| crystal | symmetry | case | functional | remark | result |
|---|---|---|---|---|---|
| rhombohedral indium gallium zinc oxide (ZnInGaO₄) | #160 | H_O defect, ordered structure, O site coordinated by 1 Ga and 3 Zn, +1 charge state, electron-phonon scattering neglected, defect concentration 1×10²⁰ cm⁻³ | HSE06 (partly with r2SCAN force constants) + T-matrix and Boltzmann transport | the same calculation in r2SCAN missed its lab check on dopants that give free carriers; the real, disordered material conducts heat much less well | mode-averaged phonon scattering rate at 0.5 THz due solely to defect-induced mass disorder 0.00025 ns⁻¹; mode-averaged phonon scattering rate at 1 THz due solely to defect-induced mass disorder 0.0038 ns⁻¹; mode-averaged phonon scattering rate at 1.5 THz due solely to defect-induced mass disorder 0.018 ns⁻¹; mode-averaged phonon scattering rate at 2 THz due solely to defect-induced mass disorder 0.056 ns⁻¹; mode-averaged phonon scattering rate at 3 THz due solely to defect-induced mass disorder 0.30 ns⁻¹; mode-averaged phonon scattering rate at 4 THz due solely to defect-induced mass disorder 0.95 ns⁻¹ |
| wurtzite gallium nitride | - | Mn_Ga defect, defect charge -1, spin moment 5 μB, concentration 1·10²⁰ cm⁻³, neglecting scattering by free electrons and holes | PBEsol (partly with r2SCAN force constants) + T-matrix and Boltzmann transport | the same calculation in r2SCAN missed its lab check on dopants that give free carriers; leaves out scattering by the defect's spin or reorientation | mode-averaged phonon scattering rate at 1 THz due solely to defect-induced mass disorder 0.0022 ns⁻¹; mode-averaged phonon scattering rate at 1.5 THz due solely to defect-induced mass disorder 0.011 ns⁻¹; mode-averaged phonon scattering rate at 2 THz due solely to defect-induced mass disorder 0.037 ns⁻¹; mode-averaged phonon scattering rate at 3 THz due solely to defect-induced mass disorder 0.22 ns⁻¹; mode-averaged phonon scattering rate at 4 THz due solely to defect-induced mass disorder 1.2 ns⁻¹; mode-averaged phonon scattering rate at 6 THz due solely to defect-induced mass disorder 7.1 ns⁻¹ |
| 4H-silicon carbide | - | Co_Si defect, 4H polytype, Si(h) site, q = +1, no phonon-carrier scattering, defect concentration 1×10²⁰ cm⁻³ | r2SCAN + T-matrix and Boltzmann transport | this method missed its lab check on dopants that give free carriers | mode-averaged phonon scattering rate at 2 THz due solely to defect-induced mass disorder 0.094 ns⁻¹; mode-averaged phonon scattering rate at 3 THz due solely to defect-induced mass disorder 0.56 ns⁻¹; mode-averaged phonon scattering rate at 4 THz due solely to defect-induced mass disorder 2.3 ns⁻¹; mode-averaged phonon scattering rate at 6 THz due solely to defect-induced mass disorder 30 ns⁻¹; mode-averaged phonon scattering rate at 8 THz due solely to defect-induced mass disorder 120 ns⁻¹; mode-averaged phonon scattering rate at 12 THz due solely to defect-induced mass disorder 49 ns⁻¹ |
| rutile tin dioxide | #136 | Y_Sn defect, N_defect = 1e20 cm^-3, charge state -1, free-carrier scattering omitted | PBEsol (partly with r2SCAN force constants) + T-matrix and Boltzmann transport | the same calculation in r2SCAN missed its lab check on dopants that give free carriers | mode-averaged phonon scattering rate at 1.5 THz due solely to defect-induced mass disorder 0.062 ns⁻¹; mode-averaged phonon scattering rate at 2 THz due solely to defect-induced mass disorder 0.23 ns⁻¹; mode-averaged phonon scattering rate at 3 THz due solely to defect-induced mass disorder 2.5 ns⁻¹; mode-averaged phonon scattering rate at 4 THz due solely to defect-induced mass disorder 8.1 ns⁻¹; mode-averaged phonon scattering rate at 6 THz due solely to defect-induced mass disorder 7.2 ns⁻¹; mode-averaged phonon scattering rate at 8 THz due solely to defect-induced mass disorder 11 ns⁻¹ |
| argutite (germanium dioxide) | - | Y_Ge defect, N_defect = 1e20 cm^-3, charge state -1, free-carrier scattering omitted | r2SCAN + T-matrix and Boltzmann transport | this method missed its lab check on dopants that give free carriers; rough, as an atom is too loosely held to be harmonic | mode-averaged phonon scattering rate at 1.5 THz due solely to defect-induced mass disorder 0.0082 ns⁻¹; mode-averaged phonon scattering rate at 2 THz due solely to defect-induced mass disorder 0.028 ns⁻¹; mode-averaged phonon scattering rate at 3 THz due solely to defect-induced mass disorder 0.19 ns⁻¹; mode-averaged phonon scattering rate at 4 THz due solely to defect-induced mass disorder 1.2 ns⁻¹; mode-averaged phonon scattering rate at 6 THz due solely to defect-induced mass disorder 6.6 ns⁻¹; mode-averaged phonon scattering rate at 8 THz due solely to defect-induced mass disorder 4.2 ns⁻¹ |
| cubic indium phosphide | #216 | Bi_In defect, electrically neutral, 1x10^20 defects/cc | HSE06 (partly with r2SCAN force constants) + T-matrix and Boltzmann transport | the same calculation in r2SCAN missed its lab check; from a small supercell, whose images affect the defect strongly | mode-averaged phonon scattering rate at 0.5 THz due solely to defect-induced mass disorder 0.034 ns⁻¹; mode-averaged phonon scattering rate at 1 THz due solely to defect-induced mass disorder 1.0 ns⁻¹; mode-averaged phonon scattering rate at 1.5 THz due solely to defect-induced mass disorder 27 ns⁻¹; mode-averaged phonon scattering rate at 2 THz due solely to defect-induced mass disorder 31 ns⁻¹; mode-averaged phonon scattering rate at 3 THz due solely to defect-induced mass disorder 16 ns⁻¹ |
| wurtzite zinc oxide | #186 | As_Zn defect, N_defect = 1e20 cm^-3, charge state +3, free-carrier scattering omitted | PBEsol (partly with r2SCAN force constants) + T-matrix and Boltzmann transport | the same calculation in r2SCAN missed its lab check on dopants that give free carriers; the longest shear waves are probably too slow | mode-averaged phonon scattering rate at 0.5 THz due solely to defect-induced mass disorder 0.00027 ns⁻¹; mode-averaged phonon scattering rate at 1 THz due solely to defect-induced mass disorder 0.0043 ns⁻¹ |
| zinc blende gallium arsenide | - | Cl_As defect, N_defect = 1e20 cm^-3, charge state +2, free-carrier scattering omitted | r2SCAN + T-matrix and Boltzmann transport | this method missed its lab check on dopants that give free carriers; rough, as a distortion around the defect is nearly unstable | mode-averaged phonon scattering rate at 0.5 THz due solely to defect-induced mass disorder 0.0034 ns⁻¹; mode-averaged phonon scattering rate at 1 THz due solely to defect-induced mass disorder 0.060 ns⁻¹; mode-averaged phonon scattering rate at 1.5 THz due solely to defect-induced mass disorder 0.38 ns⁻¹; mode-averaged phonon scattering rate at 2 THz due solely to defect-induced mass disorder 2.2 ns⁻¹; mode-averaged phonon scattering rate at 3 THz due solely to defect-induced mass disorder 8.2 ns⁻¹; mode-averaged phonon scattering rate at 4 THz due solely to defect-induced mass disorder 2.7 ns⁻¹ |
| alpha-alumina | - | C_O defect, defect charge -1, spin moment 1 μB, 1×10²⁰ defects per cm³, phonon-electron scattering not included | HSE06 (partly with r2SCAN force constants) + T-matrix and Boltzmann transport | the same calculation in r2SCAN missed its lab check on dopants that give free carriers; leaves out scattering by the defect's spin or reorientation | mode-averaged phonon scattering rate at 2 THz due solely to defect-induced mass disorder 0.0015 ns⁻¹; mode-averaged phonon scattering rate at 3 THz due solely to defect-induced mass disorder 0.0075 ns⁻¹; mode-averaged phonon scattering rate at 4 THz due solely to defect-induced mass disorder 0.023 ns⁻¹; mode-averaged phonon scattering rate at 6 THz due solely to defect-induced mass disorder 0.12 ns⁻¹; mode-averaged phonon scattering rate at 8 THz due solely to defect-induced mass disorder 0.26 ns⁻¹; mode-averaged phonon scattering rate at 12 THz due solely to defect-induced mass disorder 5.7 ns⁻¹ |
| zinc blende boron nitride | - | F_N defect, electrically neutral, 1x10^20 defects/cc | PBEsol (partly with r2SCAN force constants) + T-matrix and Boltzmann transport | the same calculation in r2SCAN missed its lab check; from a small supercell, whose images affect the defect strongly; rough, as a distortion around the defect is nearly unstable | mode-averaged phonon scattering rate at 3 THz due solely to defect-induced mass disorder 0.0037 ns⁻¹; mode-averaged phonon scattering rate at 4 THz due solely to defect-induced mass disorder 0.012 ns⁻¹; mode-averaged phonon scattering rate at 6 THz due solely to defect-induced mass disorder 0.069 ns⁻¹; mode-averaged phonon scattering rate at 8 THz due solely to defect-induced mass disorder 0.25 ns⁻¹; mode-averaged phonon scattering rate at 12 THz due solely to defect-induced mass disorder 2.1 ns⁻¹; mode-averaged phonon scattering rate at 16 THz due solely to defect-induced mass disorder 9.2 ns⁻¹ |
| cubic magnesium oxide (MgO) | #225 | Co_Mg defect, N_defect = 1e20 cm^-3, charge state +1, free-carrier scattering omitted | PBEsol (partly with r2SCAN force constants) + T-matrix and Boltzmann transport | the same calculation in r2SCAN missed its lab check on dopants that give free carriers | mode-averaged phonon scattering rate at 2 THz due solely to defect-induced mass disorder 0.24 ns⁻¹; mode-averaged phonon scattering rate at 3 THz due solely to defect-induced mass disorder 1.7 ns⁻¹; mode-averaged phonon scattering rate at 4 THz due solely to defect-induced mass disorder 9.3 ns⁻¹; mode-averaged phonon scattering rate at 6 THz due solely to defect-induced mass disorder 150 ns⁻¹; mode-averaged phonon scattering rate at 8 THz due solely to defect-induced mass disorder 34 ns⁻¹; mode-averaged phonon scattering rate at 12 THz due solely to defect-induced mass disorder 17 ns⁻¹ |
| cubic diamond (carbon) | - | Cl_C defect, defect charge -1, spin moment 2 μB, concentration 1·10²⁰ cm⁻³, neglecting scattering by free electrons and holes | HSE06 (partly with r2SCAN force constants) + T-matrix and Boltzmann transport | the same calculation in r2SCAN missed its lab check on dopants that give free carriers; leaves out scattering by the defect's spin or reorientation; from a small supercell, whose images affect the defect strongly | mode-averaged phonon scattering rate at 4 THz due solely to defect-induced mass disorder 0.17 ns⁻¹; mode-averaged phonon scattering rate at 6 THz due solely to defect-induced mass disorder 1.1 ns⁻¹; mode-averaged phonon scattering rate at 8 THz due solely to defect-induced mass disorder 4.6 ns⁻¹; mode-averaged phonon scattering rate at 12 THz due solely to defect-induced mass disorder 73 ns⁻¹; mode-averaged phonon scattering rate at 16 THz due solely to defect-induced mass disorder 140 ns⁻¹; mode-averaged phonon scattering rate at 24 THz due solely to defect-induced mass disorder 67 ns⁻¹ |
| zinc-blende GaP | F-43m | S on P's site, charge +1, no free-carrier scattering, 1e20 defects/cm³ | HSE06 (partly with r2SCAN force constants) + T-matrix and Boltzmann transport | the same calculation in r2SCAN missed its lab check on dopants that give free carriers | mode-averaged phonon scattering rate at 0.5 THz due solely to defect-induced mass disorder 2.1e-06 ns⁻¹; mode-averaged phonon scattering rate at 1 THz due solely to defect-induced mass disorder 3.7e-05 ns⁻¹; mode-averaged phonon scattering rate at 1.5 THz due solely to defect-induced mass disorder 0.00021 ns⁻¹; mode-averaged phonon scattering rate at 2 THz due solely to defect-induced mass disorder 0.00088 ns⁻¹; mode-averaged phonon scattering rate at 3 THz due solely to defect-induced mass disorder 0.0089 ns⁻¹ |
| B3 aluminum phosphide | - | Ge_Al defect, N_defect = 1e20 cm^-3, charge state +1, free-carrier scattering omitted | r2SCAN + T-matrix and Boltzmann transport | this method missed its lab check on dopants that give free carriers | mode-averaged phonon scattering rate at 1 THz due solely to defect-induced mass disorder 0.11 ns⁻¹; mode-averaged phonon scattering rate at 1.5 THz due solely to defect-induced mass disorder 0.69 ns⁻¹; mode-averaged phonon scattering rate at 2 THz due solely to defect-induced mass disorder 3.2 ns⁻¹; mode-averaged phonon scattering rate at 3 THz due solely to defect-induced mass disorder 67 ns⁻¹; mode-averaged phonon scattering rate at 4 THz due solely to defect-induced mass disorder 71 ns⁻¹; mode-averaged phonon scattering rate at 6 THz due solely to defect-induced mass disorder 39 ns⁻¹ |
| diamond-cubic germanium | - | Ga_Ge defect, N_defect = 1e20 cm^-3, charge state -1, free-carrier scattering omitted | PBEsol (partly with r2SCAN force constants) + T-matrix and Boltzmann transport | the same calculation in r2SCAN missed its lab check on dopants that give free carriers; the host's gap nearly or wholly closes in this functional | mode-averaged phonon scattering rate at 0.5 THz due solely to defect-induced mass disorder 2.3e-05 ns⁻¹; mode-averaged phonon scattering rate at 1 THz due solely to defect-induced mass disorder 0.00043 ns⁻¹; mode-averaged phonon scattering rate at 1.5 THz due solely to defect-induced mass disorder 0.0039 ns⁻¹; mode-averaged phonon scattering rate at 2 THz due solely to defect-induced mass disorder 0.032 ns⁻¹; mode-averaged phonon scattering rate at 3 THz due solely to defect-induced mass disorder 0.059 ns⁻¹; mode-averaged phonon scattering rate at 4 THz due solely to defect-induced mass disorder 0.014 ns⁻¹ |
| wurtzite AlN | P63mc | La on Al's site, neutral, 1e20 defects/cm³ | r2SCAN + T-matrix and Boltzmann transport | this method missed its lab check | mode-averaged phonon scattering rate at 2 THz due solely to defect-induced mass disorder 3.0 ns⁻¹; mode-averaged phonon scattering rate at 3 THz due solely to defect-induced mass disorder 32 ns⁻¹; mode-averaged phonon scattering rate at 4 THz due solely to defect-induced mass disorder 320 ns⁻¹; mode-averaged phonon scattering rate at 6 THz due solely to defect-induced mass disorder 120 ns⁻¹; mode-averaged phonon scattering rate at 8 THz due solely to defect-induced mass disorder 58 ns⁻¹; mode-averaged phonon scattering rate at 12 THz due solely to defect-induced mass disorder 72 ns⁻¹ |
| β-Si3N4 | P63/m | C on Si's site, charge -2, C relaxed off the site, no free-carrier scattering, 1e20 defects/cm³ | HSE06 (partly with r2SCAN force constants) + T-matrix and Boltzmann transport | the same calculation in r2SCAN missed its lab check on dopants that give free carriers; this method makes the pure crystal's conductivity far too high | mode-averaged phonon scattering rate at 2 THz due solely to defect-induced mass disorder 0.040 ns⁻¹; mode-averaged phonon scattering rate at 3 THz due solely to defect-induced mass disorder 0.26 ns⁻¹; mode-averaged phonon scattering rate at 4 THz due solely to defect-induced mass disorder 0.63 ns⁻¹; mode-averaged phonon scattering rate at 6 THz due solely to defect-induced mass disorder 3.4 ns⁻¹; mode-averaged phonon scattering rate at 8 THz due solely to defect-induced mass disorder 11 ns⁻¹; mode-averaged phonon scattering rate at 12 THz due solely to defect-induced mass disorder 20 ns⁻¹ |
| cubic aluminum antimonide | - | Te_Sb defect, N_defect = 1e20 cm^-3, charge state +1, free-carrier scattering omitted | PBEsol (partly with r2SCAN force constants) + T-matrix and Boltzmann transport | the same calculation in r2SCAN missed its lab check on dopants that give free carriers | mode-averaged phonon scattering rate at 0.5 THz due solely to defect-induced mass disorder 0.00020 ns⁻¹; mode-averaged phonon scattering rate at 1 THz due solely to defect-induced mass disorder 0.0046 ns⁻¹; mode-averaged phonon scattering rate at 1.5 THz due solely to defect-induced mass disorder 0.075 ns⁻¹; mode-averaged phonon scattering rate at 2 THz due solely to defect-induced mass disorder 0.24 ns⁻¹; mode-averaged phonon scattering rate at 3 THz due solely to defect-induced mass disorder 0.12 ns⁻¹ |
| beta-gallium oxide | - | Cu_Ga defect, Ga(oct) site, charge-neutral, spin S = 2/2, N_def = 1×10²⁶ m⁻³ | HSE06 (partly with r2SCAN force constants) + T-matrix and Boltzmann transport | the same calculation in r2SCAN missed its lab check; leaves out scattering by the defect's spin or reorientation; the longest shear waves are probably too slow | mode-averaged phonon scattering rate at 1 THz due solely to defect-induced mass disorder 0.00062 ns⁻¹ |
| cubic BAs | F-43m | P on B's site, charge +1, 1 unpaired electron, no free-carrier scattering, 1e20 defects/cm³ | r2SCAN + T-matrix and Boltzmann transport | this method missed its lab check on dopants that give free carriers; leaves out scattering by the defect's spin or reorientation; rough, as its electronic state depends on the k-points | mode-averaged phonon scattering rate at 1.5 THz due solely to defect-induced mass disorder 0.017 ns⁻¹; mode-averaged phonon scattering rate at 2 THz due solely to defect-induced mass disorder 0.057 ns⁻¹; mode-averaged phonon scattering rate at 3 THz due solely to defect-induced mass disorder 0.37 ns⁻¹; mode-averaged phonon scattering rate at 4 THz due solely to defect-induced mass disorder 2.0 ns⁻¹; mode-averaged phonon scattering rate at 6 THz due solely to defect-induced mass disorder 4.2 ns⁻¹; mode-averaged phonon scattering rate at 8 THz due solely to defect-induced mass disorder 1.1 ns⁻¹ |
| cubic aluminum arsenide | - | Co_Al defect, defect charge -1, spin moment 3 μB, concentration 1·10²⁰ cm⁻³, neglecting scattering by free electrons and holes | HSE06 (partly with r2SCAN force constants) + T-matrix and Boltzmann transport | the same calculation in r2SCAN missed its lab check on dopants that give free carriers; leaves out scattering by the defect's spin or reorientation | mode-averaged phonon scattering rate at 0.5 THz due solely to defect-induced mass disorder 0.0029 ns⁻¹; mode-averaged phonon scattering rate at 1 THz due solely to defect-induced mass disorder 0.056 ns⁻¹; mode-averaged phonon scattering rate at 1.5 THz due solely to defect-induced mass disorder 0.39 ns⁻¹; mode-averaged phonon scattering rate at 2 THz due solely to defect-induced mass disorder 2.3 ns⁻¹; mode-averaged phonon scattering rate at 3 THz due solely to defect-induced mass disorder 15 ns⁻¹; mode-averaged phonon scattering rate at 4 THz due solely to defect-induced mass disorder 9.0 ns⁻¹ |
| zinc blende boron phosphide | #216 | Mg_B defect, N_defect = 1e20 cm^-3, charge state -1, free-carrier scattering omitted | PBEsol (partly with r2SCAN force constants) + T-matrix and Boltzmann transport | the same calculation in r2SCAN missed its lab check on dopants that give free carriers | mode-averaged phonon scattering rate at 1.5 THz due solely to defect-induced mass disorder 0.0073 ns⁻¹; mode-averaged phonon scattering rate at 2 THz due solely to defect-induced mass disorder 0.024 ns⁻¹; mode-averaged phonon scattering rate at 3 THz due solely to defect-induced mass disorder 0.14 ns⁻¹; mode-averaged phonon scattering rate at 4 THz due solely to defect-induced mass disorder 0.53 ns⁻¹; mode-averaged phonon scattering rate at 6 THz due solely to defect-induced mass disorder 6.2 ns⁻¹; mode-averaged phonon scattering rate at 8 THz due solely to defect-induced mass disorder 16 ns⁻¹ |
| zinc-blende GeSi | F-43m | Ca on Si's site, ordered model, neutral, Ca relaxed off the site, 1e20 defects/cm³ | HSE06 (partly with r2SCAN force constants) + T-matrix and Boltzmann transport | the same calculation in r2SCAN missed its lab check; rough, as its electronic state depends on the k-points; the real, disordered material conducts heat much less well; rough, as it relaxed to another structure than r2SCAN's; that move may be an artifact of one k-point; rough, as its distortion may be an artifact of one k-point | mode-averaged phonon scattering rate at 0.5 THz due solely to defect-induced mass disorder 0.00026 ns⁻¹; mode-averaged phonon scattering rate at 1 THz due solely to defect-induced mass disorder 0.0044 ns⁻¹; mode-averaged phonon scattering rate at 1.5 THz due solely to defect-induced mass disorder 0.026 ns⁻¹; mode-averaged phonon scattering rate at 2 THz due solely to defect-induced mass disorder 0.11 ns⁻¹; mode-averaged phonon scattering rate at 3 THz due solely to defect-induced mass disorder 1.5 ns⁻¹; mode-averaged phonon scattering rate at 4 THz due solely to defect-induced mass disorder 1.3 ns⁻¹ |
| monoclinic hafnium oxide | #14 | Sn_Hf defect, electrically neutral, 1x10^20 defects/cc | PBEsol (partly with r2SCAN force constants) + T-matrix and Boltzmann transport | the same calculation in r2SCAN missed its lab check; the host's anharmonic force constants fit less well than usual | mode-averaged phonon scattering rate at 1.5 THz due solely to defect-induced mass disorder 0.14 ns⁻¹; mode-averaged phonon scattering rate at 2 THz due solely to defect-induced mass disorder 0.50 ns⁻¹; mode-averaged phonon scattering rate at 3 THz due solely to defect-induced mass disorder 3.5 ns⁻¹; mode-averaged phonon scattering rate at 4 THz due solely to defect-induced mass disorder 15 ns⁻¹; mode-averaged phonon scattering rate at 6 THz due solely to defect-induced mass disorder 25 ns⁻¹; mode-averaged phonon scattering rate at 8 THz due solely to defect-induced mass disorder 28 ns⁻¹ |